## ZrO2:La (Pca2₁, 6.25% cation-site substitution, 1.56% of O sites vacant for charge balance), epitaxial constraint: polar phase (001), biaxial strain +1%, orientation of lowest energy for this phase, 1 SQS, Zr30La2O63
r²SCAN+rVV10 results
average Bader charge per La atom: 2.14 e
average Bader charge per Zr atom: 2.68 e
average Bader charge per O atom: -1.35 e